r²SCAN on HSE06 geometries predicts that the point defect Ti_i in Si (charge +1, spin 3/2, about Td symmetry, nucleus: Si with 4 Si at 2.36 Å, 8.06 Å from the atom with the most spin, mean of 24 alike) has a spin-up minus spin-down electron count in the atom's Voronoi cell of 0.003 electrons.
r²SCAN on HSE06 geometries predicts that Mg on Si's site in 4H-SiC in P63mc (4H polytype, charge 0, spin 1, on the quasi-cubic site of Si, about Cs symmetry, nucleus: C with 3 Si at 1.84 to 1.85 Å and 1 Mg at 2.11 Å, 3.47 Å from the atom with the most spin, mean of 2 alike) has a spin-up minus spin-down electron count in the atom's Voronoi cell of 0.347 electrons.
DD-PBE0 on HSE06 geometries predicts that the point defect V_O in monoclinic HfO2 in P21/c, #14 (charge -2, spin 1, on the O site with 4 Hf at a mean 2.20 Å, about C1 symmetry, nucleus: Hf with 6 O at 2.10 to 2.26 Å, with the most spin) (remark: the ground state is unsure) has a spin-up minus spin-down electron count in the atom's Voronoi cell of 0.364 electrons.